{"formula": "Si0.5Ge0.5(100)-(2×1), with one H on each dimer atom", "case": "etch step (*Ge)(*GeH)(*Si)SiF + HF(g) + H2O(g) → (*Ge)(*Si)SiF2 + *GeH2 + H2O(g) (HF breaking the Si-Ge dimer bond, with H2O as the proton's relay), site with one Si atom initially bonded to one F (1.61 Å), one Si (2.36 Å) and two Ge (2.39, 2.45 Å), 1.22 nm² surface cell", "xc": "HSE06-D3(BJ)//r2SCAN+rVV10", "remark": "r2SCAN+rVV10 missed its lab check on barriers; a higher saddle may lie on the way; a lower path may exist; one random arrangement of the alloy; the saddle covers only a later part of the step; the saddle covers only part of the step", "reverse activation barrier relative to the adsorbed products [eV]": 1.67}
{"formula": "gas-phase ligand exchange Rh(C2H4)2(acac) + Al(CH3)3 → Rh(C2H4)2(CH3) + Al(acac)(CH3)2", "case": "acac: acetylacetonate", "xc": "transition-state theory with Eckart tunneling on r2SCAN-D4//ωB97X-D3(BJ)", "remark": "not checked against measurements; one step's saddle wasn't found in DFT; a far lower saddle may exist; overstated, as the saddle lies below the reactants", "log10 of the high-pressure-limit rate constant (cm³ molecule⁻¹ s⁻¹) at 100 °C": -9.5, "log10 of the high-pressure-limit rate constant (cm³ molecule⁻¹ s⁻¹) at 200 °C": -9.5, "log10 of the high-pressure-limit rate constant (cm³ molecule⁻¹ s⁻¹) at 300 °C": -10.0, "log10 of the high-pressure-limit rate constant (cm³ molecule⁻¹ s⁻¹) at 400 °C": -10.7}
{"formula": "dissociative electron attachment to gas-phase CFBr2I yielding CFBrI⁻ + Br", "xc": "r2SCAN-D4//ωB97X-D3(BJ)", "remark": "not checked against measurements", "thermodynamic threshold energy at 0 K [eV]": -0.05}
{"formula": "Mo-doped polar orthorhombic (Pca2_1) ZrO2 with Mo on 6.25% of the cation sites and compensating vacancies on 3.12% of the cation sites", "case": "stress-free, one Zr29Mo2O64 SQS, homogeneous ferroelectric reversal, oxygen shifting across the cation planes via the Pbcm phase", "xc": "r2SCAN+rVV10", "remark": "this method missed its lab check; real films switch at far lower fields", "Ec (intrinsic, max. path slope, forward) [MV/cm]": 14.8, "intrinsic Ec from the steepest slope of the path (backward) [MV/cm]": 18.9}
{"formula": "5-layer stack of WSe2 in AbA BcB CbC BcB CaC stacking", "case": "site order: bottom to top, uppercase = anion", "xc": "DFT-LDA", "remark": "not checked against measurements", "out-of-plane distance between the interfacial atomic planes of layers 1 and 2 from the bottom [Å]": 3.081, "out-of-plane distance between the interfacial atomic planes of layers 2 and 3 from the bottom [Å]": 3.072, "out-of-plane distance between the interfacial atomic planes of layers 3 and 4 from the bottom [Å]": 3.074, "out-of-plane distance between the interfacial atomic planes of layers 4 and 5 from the bottom [Å]": 3.083}
{"formula": "bixbyite diindium trioxide", "sg": "Ia-3, cubic", "case": "substitutional ruthenium impurity at the indium site (Ru_In), charge +2, spin 3/2, on the In site with 6 O at a mean 2.18 Å, about S6 symmetry, nucleus: In with 6 O at 2.10 to 2.33 Å, 3.36 Å from the atom with the most spin, mean of 6 alike", "xc": "DD-PBE0 on HSE06 geometries", "remark": "the sign means little, as η is near 1", "e²Qq/h of ¹¹⁵In [MHz]": 175}
{"formula": "amorphous In-Ga mixed oxide with a molar In-to-Ga ratio of 1:5", "case": "Ga atom (bonded to 6 O; 3.71 Å from the defect) at an O vacancy (charge +2; the missing O was bonded to 2 In and 2 Ga; nearest metals Ga at 2.0 Å, In at 2.4 Å, In at 3.0 Å, Ga at 3.1 Å and In at 3.3 Å)", "xc": "r²SCAN", "remark": "not checked against measurements; a learned potential made the glass; includes a lasting rearrangement of the glass; without the cell's charged background, about 0.2 eV higher per unit of positive charge; with the core hole its sign may differ", "initial-state gallium 1s core-electron binding energy minus its mean value in the film without defects [eV]": 0.05, "Ga 1s BE shift (initial state only, same atom, defective minus pristine) [eV]": 0.12}
{"formula": "BN", "sg": "F-43m", "case": "interstitial Ni, neutral", "xc": "GGA-PBEsol", "remark": "rough, as a distortion around the defect is nearly unstable", "radial force constant of the shortest Ni–N pair [eV/Å²]": 33.3, "bond-stretching force constant between nickel and its 2nd closest nitrogen atom [eV/Å²]": 23.9, "Ni–N stretching force constant for the 3rd nearest N atom [eV/Å²]": 20.6, "harmonic nickel–boron stretch constant for the 2 closest boron atoms [eV/Å²]": 13.6, "Ni–N stretching force constant for the 4th nearest N atom [eV/Å²]": 13.3, "Ni–B stretching force constant for the 3rd nearest B atom [eV/Å²]": 7.3}
{"formula": "the reaction CH3CH* → CH3* + CH* on Si-terminated CoSi2(111)", "xc": "rev-vdW-DF2", "remark": "not checked against measurements", "reaction energy with each species adsorbed separately [eV]": 0.63}
{"formula": "amorphous multicomponent oxide with In, Ga and Zn cations in a mole ratio of 1:1:2", "case": "O atom (bonded to 1 In and 3 Zn; 3.09 Å from the defect) at an O vacancy (charge 0; the missing O was bonded to 1 In and 3 Zn; nearest metals In at 1.6 Å, Zn at 1.8 Å, Zn at 2.3 Å, Zn at 2.4 Å and Ga at 3.6 Å)", "xc": "r²SCAN", "remark": "not checked against measurements; a learned potential made the glass; with the core hole its sign may differ", "initial-state oxygen 1s core-electron binding energy minus its mean value in the film without defects [eV]": 0.34, "O 1s BE shift (initial state only, same atom, defective minus pristine) [eV]": 0.29}
{"formula": "inward diffusive transport of hydrogen at the stepped (321)-oriented Mo surface", "case": "adsorbed hydrogen at 10.8 atoms per nm² (6 per cell), only the most loosely bound atom leaving the adlayer, from its most favorable surface site to its most favorable site at most 2.15 Å below the surface", "xc": "r2SCAN+rVV10 on rescaled rev-vdW-DF2 geometries", "remark": "not checked against measurements; a lower route may have been missed", "overall activation barrier Ea (not ZPE-corrected) [eV]": 1.38}
{"formula": "cubic rhodium aluminide", "sg": "Pm-3m, cubic", "case": "substitutional magnesium impurity at the rhodium site (Mg_Rh)", "xc": "r²SCAN", "remark": "not checked against measurements", "relative formation energy of Mg (most stable site = 0) under extreme Rh-rich conditions, at which a native defect forms at no energy cost [eV]": 4.12, "relative formation energy of Mg (most stable site = 0) under extreme Al-rich conditions, at which a native defect forms at no energy cost [eV]": 0.85, "relative formation energy of Mg (most stable site = 0) at chemical potentials midway between the two limits [eV]": 2.48}
{"formula": "amorphous InGaZnO4 of low density (5.53 g/cm³)", "case": "O atom (bonded to 1 In and 3 Zn; 3.60 Å from the defect) at an O vacancy (charge 0; the missing O was bonded to 1 In, 1 Ga and 2 Zn; nearest metals In at 1.9 Å, Zn at 2.0 Å, Zn at 2.2 Å, Ga at 2.3 Å and Zn at 3.6 Å)", "xc": "LAK on r2SCAN geometries", "remark": "such values missed their lab check; a learned potential made the glass", "¹⁷O quadrupole coupling constant (C_Q) [MHz]": 3.09}
{"formula": "gas-phase dissociative electron attachment e⁻ + TiCp2Cl2 → TiCpCl2⁻ + Cp", "xc": "ωB97M-V//ωB97X-D3(BJ)", "remark": "not checked against measurements", "thermodynamic threshold energy at 0 K [eV]": 0.59}
{"formula": "Ca–Cu pair (neutral atoms, isolated)", "case": "most stable electronic state found, E = 0 for the dissociated atoms", "xc": "scalar-relativistic CCSD(T)", "remark": "not checked against measurements", "interatomic potential at 0.6 Å [eV]": 564.3, "interatomic potential at 0.7 Å [eV]": 312.4, "interatomic potential at 0.8 Å [eV]": 185.4, "interatomic potential at 0.9 Å [eV]": 115.7, "interatomic potential at 1 Å [eV]": 73.92, "interatomic potential at 1.1 Å [eV]": 47.36}
{"formula": "the reaction CH3C(O)2CHC(CH3)O* → CH3C(CH)O* + CH3C(O)O* on Ru(0001)", "xc": "RPBE//rev-vdW-DF2", "transition-state energy relative to the adsorbed reactant [eV]": 0.08}